DFT results

With DFT (r2SCAN), we obtain for the (113) surface of Fe3Pd8 in #12 an adsorption energy of CO by r2SCAN of -1.482 eV. Calculations on aluminum tantalate (AlTaO4) in #12 with DFT (r2SCAN) yield a density of 6.41 g/cm³, an energy above competing phases of 10 meV/atom and a cohesive energy of 7.00 eV/atom. Experiment gives AlTaO4 (alumotantite, Pbcn) a density of 7.47 g/cm³.